A (010)-oriented film of Hf2ZrIn3 (~13 Å thick ({110} of the parent tetragonal lattice)) was studied in PBEsol, where its work function equals 3.98 eV.
Within HSE06, a substitutional antimony impurity at the selenium site in Pb2Cd2S3Se in R-3m, no. 166 (substitution level 1/4) is found to have a calculated widest gap near the Fermi level of 0.778 eV and a calculated gap between filled and empty levels of 0.000 eV.
Within r2SCAN, the (101) surface of SrCa4Mg in P4/mmm (11.6 Å film) is found to have a density of states within about 0.2 eV of the Fermi level of 1.137 states/eV per atom.
Within PBEsol, the (110) surface of CaZnIn4 in Cmcm, no. 63 (4.3 Å thick film) is found to have a surface energy of 0.68 J/m2.
Within r2SCAN, Lu5ScHf2N8 in Immm, no. 71 is found to have a calculated band gap of 0.00 eV.
The (100) surface of Ca2PdH4 in I4/mmm, no. 139 (7.0 Å thick film) was studied in PBEsol, where its surface energy equals 0.99 J/m2.
Within PBEsol, a neutral hydrogen interstitial defect in HfCuGaAl in Pmmm, no. 47 (32-atom supercell, referenced to the pure elements) is found to have a defect formation energy of 0.00 eV.
Within r2SCAN, a substitutional indium impurity at the cadmium site in Mg2Ag3Cd3 in P-6m2, no. 187 (substitution level 1/9) is found to have a density of states within about 0.4 eV of the Fermi level of 0.265 states/eV per atom.
Cs2KRbTeSe5 in Cm, no. 8 was studied in LDA (remark: doubtful: it includes the strain energy of another functional's geometry), where its energy of formation equals -0.89 eV/atom.
A substitutional indium impurity at the silver site in SrLa2Ag2Al7 in C2/m, no. 12 (substitution level 1/6) was studied in r²SCAN+SOC (remark: doubtful: it includes the strain energy of another functional's geometry), where its substitution energy equals 0.20 eV.
Within LDA, the (11-20) surface of Ti3VAl2N2 in P3m1 (7.3 Å film) is found to have a calculated band gap of 0.00 eV.
The (110) surface of Mg2La3In4 in C2/m, no. 12 (9.0 Å thick film) was studied in r2SCAN, where its surface energy equals 0.82 J/m2.
Within HSE06, the (100) surface of perovskite YRuO3 (5.8 Å thick film) is found to have an ionization energy of 5.16 eV.
HfZrTi2Pd2 in I4/mmm, no. 139 was studied in PBEsol, where its density of states within about 0.4 eV of the Fermi level equals 0.759 states/eV per atom and its energy of mixing from ZrTiPd and HfTiPd in the P4/mmm structure equals 0.458 meV/atom.
Within r²SCAN+rVV10, a 2D sheet of TlGeF2Br in P21/m, no. 11 (2 layers thick) (remark: doubtful: the cell may not be fully relaxed) is found to have an electron affinity of 3.31 eV.
Within PBEsol, a substitutional scandium impurity at the iron site in α-FeSi2 (12.5% Sc doping) is found to have a density of states within about 0.4 eV of the Fermi level of 0.493 states/eV per atom, a spin polarisation near the Fermi level of 11.14 %, a net spin moment of the cell of 2.175 μB and a largest spin moment on one atom of 0.370 μB.
Within r2SCAN, the (110) surface of BaCaZn in I4mm, no. 107 (13.6 Å thick film) is found to have a work function of 2.58 eV.
Within PBEsol, Ti3Ta3GeSi2 in P-62m is found to have a volume of 15.6 Å³/atom.
Within HSEsol+SOC, a neutral Ta vacancy in TiTaCo2Al4 in Pmm2 (32-atom cell) is found to have a density of states within about 0.4 eV of the Fermi level of 0.300 states/eV per atom.
The (110) surface of PdCu4Zn5 in P4/mmm, no. 123 (8.3 Å thick film) was studied in SOGGA (remark: doubtful), where its density of states within about 0.2 eV of the Fermi level equals 0.425 states/eV per atom.
Within HISS, a sheet of CuC4N2H4Cl2 in C2/m (1 layer) (remark: doubtful) is found to have a mean electron mass of 4.29 m_e.
Cu substituting for Ni (site 4 of 4) in TiMoNi4Si9 in Cm (1 in 12) was studied in HSE06, where its substitution energy equals 2.23 eV.
Within PBEsol, Ag3Cu2 in R-3m, no. 166 is found to have a density of states within about 0.4 eV of the Fermi level of 0.285 states/eV per atom.
The (110) surface of SrV2O6 in C2/m, no. 12 (6.7 Å thick film) was studied in LDA, where its ionization energy equals 6.72 eV.
Within vdW-DF3-opt1, the (100) surface of YOs2Si2 in I4/mmm, no. 139 (8.2 Å thick film) is found to have a calculated band gap of 0.00 eV.
Ga4Al2PBi3Sb2 in P1, no. 1 was studied in r2SCAN, where its mean distance from Bi to its 4 nearest neighbours equals 2.740 Å.
Within HSE06, Mg substituting for Sc in ScHfSb in P4/nmm (1 in 8) is found to have a substitution energy of 0.92 eV.
The (001) surface of Pb3SeTe2 in Immm, no. 71 (20.1 Å thick film) was studied in LAK, where its electron affinity equals 4.11 eV.
Within PET-MAD-S 1.6 (machine-learned potential), a neutral vacant selenium site in a sheet of Pd5SnSe2 (32-atom supercell, referenced to the pure elements) is found to have a defect formation energy of 1.71 eV.
TaV3Ir2Co4 in Amm2, no. 38 was studied in PET-OMat-S (machine-learned potential), where its volume equals 12.8 Å³/atom.
The (100) surface of CaPbO3 in Pnma, no. 62 (11.8 Å thick film) was studied in HISS, where its electron affinity equals 5.33 eV.
Within LDA, a 2D sheet of In3GaSe3S in Pm, no. 6 (thickness 1 layer) is found to have a mean electron mass of 0.17 m_e.